The band of the Hf-N stretch of N bonded to two C and Hf (mixed with the rock of CH3 bonded to C; rock of CH3 bonded to N; 2 modes per cell) at the reacting site after the step N-H* + Hf(NEtMe)4 → N-Hf(NEtMe)3* + HNEtMe on α-cristobalite SiO2(101) with 4.9 NH2 per nm² (1.6 nm² cell) was studied in r²SCAN+rVV10 (remark: such values missed their lab check in r2SCAN+rVV10; one of several forms of this termination; the product may have lower forms), where its intensity-weighted band centre (harmonic) equals 567 cm-1 and its ν̃_harm with H replaced by ²H equals 489 cm-1.
Within r2SCAN, an O atom (bonded to 2 In, 1 Ga and 1 Zn; 3.01 Å from the defect) at interstitial H (charge +1; as a hydroxyl; nearest metals Zn at 2.4 Å, Ga at 2.6 Å, Ga at 2.6 Å, In at 3.1 Å and Zn at 3.2 Å) in amorphous InGaZnO4 of low density (5.53 g/cm³) (remark: such values missed their lab check; a learned potential made the glass) is found to have a ¹⁷O quadrupolar coupling constant C_Q of 3.07 MHz and a quadrupolar asymmetry of 0.77.
Within DD-r²SCAN, substitutional iron on the indium site (Fe_In) in bixbyite indium sesquioxide in Ia-3 (on the In site with 6 O neighbours at a mean 2.19 Å, net spin 4 μB at charge +1 and 5 μB at charge 0) (remark: the host also self-traps holes; such values missed their lab check) is found to have a classical (Franck-Condon) emission energy for radiative hole capture at charge 0 of 0.19 eV and a vertical optical ionization energy, hole to the valence band, initial charge state +1 of 1.98 eV.
The reaction C4H10O3P* + H* → C4H10 + HO3P* at a full inhibitor layer of butylphosphonic acid (bound by BuPO3H2 + OH* → PC4H10O3* + H2O; 3.3 per nm²) on amorphous HfO2 surface with an OH density of 6.7 nm⁻² (1.19 nm² cell) was studied in r²SCAN+rVV10 (remark: one patch of a glass that a learned potential made; other bonds change too), where its Bader charge on the reacting O atom in the transition state equals -1.20 e, its Bader charge on the reacting H atom in the transition state equals 0.38 e, its Bader charge on the reacting C atom in the transition state equals -0.46 e and its Bader charge on the reacting P atom in the transition state equals 3.55 e.
The band of the bend of SeH bonded to Si (one mode per cell) at the reacting site after the step H2Se(g) → SeH* + H* (at the two atoms of one dimer (bare Si and bare Si)) on otherwise Cl-terminated Si(001)-2×1 (2.4 nm² cell) was studied in PBEsol (remark: the product may have lower forms), where its harmonic frequency equals 653 cm-1.
Within rev-vdW-DF2//r²SCAN+rVV10, diethylzinc adsorbed on a full inhibitor layer of (dimethylamino)trimethylsilane (bound by SiMe3(NMe2) → SiC5H14N* + ½ H2; 2.0 per nm²) on clean (110) facet of Mo (1.54 nm² cell) (remark: not checked against measurements; the adsorbed precursor has a lower state, perhaps behind a barrier; the inhibitors move aside, over an unknown barrier) is found to have a molecular adsorption energy, E(surface + molecule) − E(surface) − E(molecule) of -0.92 eV.
the reaction Ru(tmm)* → Ru(CH2C(CH)CH2)* + H* on Ru(0001) precovered with 11.8 O per nm² (1.02 nm² cell, tmm: trimethylenemethane) was studied in optB88-vdW//rev-vdW-DF2 (remark: the same calculation in rev-vdW-DF2 missed its lab check on clean surfaces' barriers; the layer rearranges into a higher form than its reference, and a lower one may exist), where its transition-state energy relative to the adsorbed reactant equals 1.81 eV and its reverse reaction barrier with respect to separately adsorbed products equals 0.66 eV.
gaseous AlEtCl2⁻ (doublet, anion of: dichloro(ethyl)aluminium) was studied in ωB97X-D3(BJ), where its distance between the central Al atom and a coordinating C atom equals 1.998 Å, its distance between the central Al atom and a coordinating Cl atom equals 2.219 Å, its carbon–aluminum–chlorine angle equals 107 degrees and its Cl–Al–Cl valence angle equals 107 degrees.
Within RPBE, face-centered cubic iridium is found to have an a-axis length of 3.886 Å. Experimentally, Ir (Fm-3m) has a = 3.839 Å (cubic).